Calculated properties

Q: What does r2SCAN ΔSCF give for an O atom (neighbours Ga at 1.84 Å (which has 4 O), Ga at 1.98 Å (3 O), In at 2.22 Å (6 O); 3.14 Å from the defect) at an O vacancy (charge 0; the missing O was bonded to 1 In and 2 Ga; nearest metals In at 1.8 Å, Ga at 1.8 Å, Ga at 3.0 Å, Ga at 3.1 Å and Ga at 3.5 Å) in a-InGaO (In:Ga = 1:5) (remark: not checked against measurements; a learned potential made the glass)?
A: The O 1s binding energy relative to the average for oxygen in the defect-free film is -0.35 eV.